Simulation summary

Formula & Symmetry & System & Method & Remark & Result & expt. \\
\hline
BaCu4S3 & Cmcm & Co on Cu's site, site 8f at 0 0.5 0.13 & HSE06 & The perfect crystal gains by a distortion that a defect or a carrier set off in another calculation, so it is probably unstable at 0 K, and these numbers are for the undistorted form & E(0/+1) - E_VBM 0.36 eV; E_CBM - E(0/+1) 0.52 eV & - \\
ordered In0.125Ga0.875N & Cm & N-on-Ga antisite defect, 4b (0.34, 0.25, 0.17), μi set by the competing phases the host would decompose into & r²SCAN with HSE06 band edges & further charges may be stable & defect formation energy with EF halfway between the VBM and CBM 6.28 eV & - \\
AgMg2AlSe4 & I-42m & (110) surface, ending in Se over 2 Mg, from the bulk band edges & HSE06 & - & E_vac − E_VBM 6.56 eV & - \\
In2Te5(I) & - & (001) face, Te-terminated, with Te and In beneath & r²SCAN+rVV10 & - & average surface energy of the two slab faces 0.16 J/m²; cleavage energy per unit area 19.9 meV/Å^2; average isotropic surface stress (positive = tensile) 0.0 N/m & - \\
(110)-oriented Bi2AlTi4 surface & I4/mcm & terminated by half a plane of Bi, with 2 Ti beneath & r2SCAN & - & directionally averaged tensile surface stress 1.1 N/m & - \\
GeTe0.622Se0.378 & R3m & random alloy & HSE06 & - & Ec(k ≈ (0.37, 0, 0.44)) − E_VBM 1.02 eV & - \\
10H-SiC & P3m1 & self-trapped hole (STH) & r2SCAN & no self-trapped carrier was found & polaron binding energy 0.00 eV & - \\
Zr3Te & I-4 & Al in dilute solid solution & r2SCAN & it replaces Te; with a chemical potential of -2.31 eV for the replaced atom & solution energy E_sol (elemental solute reference) -1.31 eV & - \\
monoclinic HfO2 & P2_1/c & substitutional S impurity at the O site paired with a N interstitial & PBE0 & S_O–N_i(+5) can rearrange into a lower defect; S_O–N_i(+5) may not be converged; S_O–N_i can rearrange into a lower defect; N_i can rearrange into a lower defect; a level of S_O–N_i may be missing & complex binding energy ((S_{O}-N_{i})••••• from S_{O}•• + N_{i}•••, positive means attraction) 0.26 eV & - \\
Sc2VO4(AsO4) & I-4m2 & (110) surface, ending in 2 O over ScV, from the bulk band edges & r2SCAN & - & EA 4.81 eV & - \\
barite (BaSO4) & - & substitutional F impurity at the O site, 4c lattice site at (0.19, 0.25, 0.55) in reduced coordinates & r²SCAN with HSE06 band edges & - & E(−1/0) - E_VBM 3.57 eV; E_CBM - E(−1/0) 4.54 eV & - \\
HfSrO3 & Cmcm & - & r2SCAN & - & E_above_hull 0.0 meV per atom; atomisation energy per atom 6.98 eV atom⁻¹; theoretical density 7.63 g/cm3; spin-orbit-corrected formation energy per atom -3.645 eV atom⁻¹ & HfSrO3 (Pnma): formation enthalpy = -426.26 kcal/mol (298 K); HfSrO3 (orthorhombic perovskite, Pnma): density = 7.6 g/cm³ \\
Ga4Bi2O9 & Pbam & bismuth–gallium anti-site defect pair, charge: 0 & r2SCAN & - & swap energy ΔE_swap for two nearby atoms 2.19 eV & - \\
AlInCu2S4 & I-4 & self-trapped hole (STH) & r2SCAN & no self-trapped carrier was found & polaron binding energy 0.00 eV & - \\
Sn2Cd2AsP3 & C2 & P-on-As antisite defect, under the most favorable growth conditions for the defect & r²SCAN+rVV10 with HSE06 band edges & - & defect formation energy with EF halfway between the VBM and CBM 0.01 eV & - \\
Zn3SeS2 & Cc & substitutional N impurity at the Se site, under the most favorable growth conditions for the defect & r²SCAN with HSE06 band edges & - & energy of formation for net charge +1 with the electron chemical potential at the VBM 3.59 eV; energy of formation for net charge 0 with the electron chemical potential at the VBM 3.04 eV; energy of formation for net charge -1 with the electron chemical potential at the VBM 3.14 eV & - \\
Na3Ca3GaP4 & P63mc & (11-20) surface, ending in Na (out of NaCaP) over CaP (out of NaCaP) and NaCaGaP2, from the bulk band edges & r2SCAN & - & EA 1.39 eV & - \\
(101)-oriented CdBeSi2As4 surface & I-4 & Cd-terminated, with As beneath, from the bulk band edges & HSE06 & - & E_vac − E_VBM 5.19 eV & - \\
monoclinic ZrO2 & - & substitutional Mg impurity at the Zr site paired with a missing O atom & HSE06 & shallow levels aren't counted & min. stable charge state -2 e & - \\
A-site-ordered perovskite Ru4Cu3LaO12 & - & copper–ruthenium anti-site defect pair, charge: 0 & r2SCAN & - & swap energy ΔE_swap for two nearby atoms 1.48 eV & - \\
double perovskite YSr2SbO6 & - & substitutional F impurity at the O site, site multiplicity 4, Wyckoff letter e, coordinates 0.19 0.02 0.27 & r²SCAN with HSE06 band edges & - & emission FWHM at 300 K for hole capture in charge state -1 0.75 eV & - \\
In3Sc2YSe6 & C2/m & missing Se atom, 4i site, fractional coordinates 0.28, 0, 0.8, growth regime where this defect forms most readily & r²SCAN+rVV10 with HSE06 band edges & further charges may be stable & defect formation energy with EF halfway between the VBM and CBM 2.59 eV & - \\
(11-20)-oriented GaInZn4O7 surface & P6_3/mmc & GaInZn4O7-terminated, with GaInZn4O7 beneath, from the bulk band edges & HSE06 & - & E_vac − E_VBM 6.89 eV & - \\
Cd2Na3AsO6 & C2/m & substitutional In impurity at the Cd site, under the most favorable growth conditions for the defect & r²SCAN with HSE06 band edges & further charges may be stable & defect formation energy with EF halfway between the VBM and CBM -0.60 eV & - \\
SnSr2 & Pnma & Sr interstitial & r²SCAN with HSE06 band edges & further charges may be stable & E(+1/+2) - E_VBM 0.56 eV; E_CBM - E(+1/+2) 0.03 eV; E(0/+1) - E_VBM 0.58 eV; E_CBM - E(0/+1) 0.01 eV & - \\
hexagonal CdS & - & substitutional N impurity at the S site, under the most favorable growth conditions for the defect & r²SCAN+rVV10 with HSE06 band edges & - & defect formation energy with EF halfway between the VBM and CBM 2.97 eV & - \\
wurtzite ZnO & - & substitutional Mg impurity at the Zn site & HSE06 & - & net spin magnetic moment ms at defect charge 0 0 μ_B & - \\
(110)-oriented NaZnSO4F surface & C2/c & O-terminated, with NaSO beneath, from the bulk band edges & HSE06 & - & EA 2.47 eV & - \\
ZnHgMg2Se4 & I-42m & substitutional Fe impurity at the Mg site & r²SCAN+rVV10 with HSE06 band edges & - & PL FWHM (300 K, electron capture, initial charge +1) 0.28 eV & - \\
Zn2P2Se6 & C2/m & - & HSE06 & - & calculated Eg (1L) 2.44 eV & - \\
monoclinic wolframite-type CuWO4 & P2/c & neutral Cu vacancy, Cu-rich & r2SCAN & - & E_f 3.33 eV & - \\
InxAl1−xN (x = 0.75) & P6_3mc & random-alloy phase & HSE06 & - & calculated band gap with SOC 1.52 eV; calculated bandgap bowing coefficient b 2.05 eV & - \\